Computed values

crystal	symmetry	case	functional	result
Cs2 F4 O2 W1(010)	#12	6.1 Å film	HISS	ionization potential 7.19 eV
Sb3 Se4	-	neutral point defect V_Sb (site 1 of 2) in a sheet, 28-atom cell	BEEF-vdW	DOS within ~0.4 eV of EF 0.190 states/eV per atom
Ag2 Sr1 Te2	#164	-	HISS	theoretical Eg (direct) 2.113 eV
germanium disulfide	#137	point defect Au_Ge, 1 in 8	DFT (r2SCAN)	net magnetic moment of the simulation cell (spin only) 1 μB; maximum site-projected spin moment 0.103 μB